DFT results

* ordered GeSb2S1.5Te2.5 (space group Cm, monoclinic), Se_S center (site 1 of 3), 1 in 9: optPBE-vdW (remark: doubtful: it includes the strain energy of another functional's geometry) substitution energy E_sub 0.19 eV